Calculated properties

r2SCAN ΔSCF gives an In atom (neighbours O at 2.03, 2.10, 2.10, 2.20 and 2.34 Å; nearest metal Ga at 3.19 Å; 2.36 Å from the defect) at an O vacancy (charge +2; the missing O was bonded to 2 In and 2 Ga; nearest metals Ga at 2.2 Å, Ga at 2.3 Å, In at 2.3 Å, In at 2.4 Å and Ga at 3.6 Å) in amorphous In-Ga mixed oxide with a molar In-to-Ga ratio of 3:1 (remark: not checked against measurements; a learned potential made the glass; without the cell's charged background, about 0.2 eV higher per unit of positive charge) an In 3d XPS binding energy shift vs. the mean over In atoms in the defect-free film of 0.46 eV.

r2SCAN ΔSCF gives an In atom (with a share of the trapped electrons; neighbours O at 2.04, 2.07, 2.09 and 2.12 Å; nearest metal In at 3.14 Å; 5.09 Å from the defect) at interstitial H (charge -1; as a hydroxyl; nearest metals In at 2.5 Å, In at 2.7 Å, In at 2.9 Å, In at 2.9 Å and In at 3.1 Å) in amorphous In2O3 (remark: not checked against measurements; a learned potential made the glass; the structure isn't a minimum in HSE06; it may ionize in a larger cell; metals trap two of the electrons, and in HSE06 such forms are almost never as stable as charge +1; without the cell's charged background, about 0.2 eV higher per unit of positive charge) an In 3d XPS binding energy shift vs. the mean over In atoms in the defect-free film of -0.48 eV.

HSE06 ΔSCF on r2SCAN geometries predicts that an In atom (neighbours O at 2.06, 2.08, 2.18, 2.18 and 2.23 Å; nearest metal Ga at 3.12 Å; 1.93 Å from the defect) at an O vacancy (charge +2; the missing O was bonded to 1 In and 2 Ga; nearest metals In at 1.9 Å, Ga at 2.0 Å, Ga at 2.6 Å, Ga at 2.7 Å and In at 3.3 Å) in amorphous In-Ga mixed oxide with a molar In-to-Ga ratio of 1:5 (remark: not checked against measurements; a learned potential made the glass; includes a lasting rearrangement of the glass; without the cell's charged background, about 0.2 eV higher per unit of positive charge) has an In 3d XPS binding energy shift vs. the mean over In atoms in the defect-free film of 0.30 eV.

r2SCAN ΔSCF gives an In atom (with a share of the trapped electrons; neighbours O at 2.08, 2.13 and 2.18 Å; nearest metal In at 2.92 Å; 1.67 Å from the defect) at an O vacancy (charge 0; the missing O was bonded to 4 In; nearest metals In at 1.7 Å, In at 2.1 Å, In at 2.1 Å, In at 2.3 Å and Ga at 3.3 Å) in amorphous multicomponent oxide with In, Ga and Zn cations in a mole ratio of 3:2:1 (remark: not checked against measurements; a learned potential made the glass) an In 3d XPS binding energy shift vs. the mean over In atoms in the defect-free film of -0.34 eV.

PBEsol ΔSCF on HSE06 geometries gives an In atom (bonded to 5 O at 2.09 to 2.33 Å; 3.8 Å from the defect's centre; 4.1 Å into the amorphous InGaZn4O7 from the interface) at a Zn vacancy with added H (charge +2; spin moment 1 μB; 2.5 Å into the amorphous InGaZn4O7 from the interface) in a stack of amorphous InGaZn₄O₇ capped with amorphous HfO₂ (remark: atoms' shifts narrowly missed their lab check; one small model of the interface; the mean of any spin-split line; includes a wider rearrangement of the stack; atoms move off their sites; the passivant doesn't stay bonded at the defect) an In 3d CLS vs. mean BE inside defect-free a-InGaZn₄O₇ of -0.09 eV.

r2SCAN ΔSCF on HSE06 geometries predicts that an In atom (bonded to 6 O at 2.07 to 2.43 Å; bonded to the added O; 5.6 Å into the amorphous InGa3Zn2O8 from the other interface) at interstitial O (charge 0; 6.4 Å into the amorphous InGa3Zn2O8 from the interface) in a stack of amorphous InGa₃Zn₂O₈ capped with amorphous Al₂O₃ (remark: atoms' shifts narrowly missed their lab check; one small model of the interface; includes a wider rearrangement of the stack; atoms move off their sites) has a ΔEB(In 3d) relative to the same atom in the defect-free system of 0.11 eV.